Calculated properties

| crystal | symmetry | system | theory | unit-cell parameter a [angstrom] | b-axis lattice constant [angstrom] | length of lattice vector c [angstrom] | mean distance between the dopant and its 4 nearest neighbours [angstrom] | change in average atomic volume [%] |
|---|---|---|---|---|---|---|---|---|
| SnGe₅Si₂ | #25 | substitutional Pb on the Sn site, on 1 of 4 sublattice sites | r2SCAN meta-GGA | 4.054 | 8.102 | 5.741 | 2.642 | 0.535 |